Computed values

| Compound | Symmetry | System | Functional | Result |
|---|---|---|---|---|
| Sc4Co3Pd | P4/mmm, #123 | - | r²SCAN+SOC | magnetocrystalline anisotropy energy per unit volume -0.080 MJ/m³; E_MAE -0.022 meV per magnetic atom |
| Ba3Zn6Si4TeO20 | C2/m | holes | HSE06+SOC | maximum PF/τ at 900 K 9.8 ×10¹⁰ W/(m K² s) |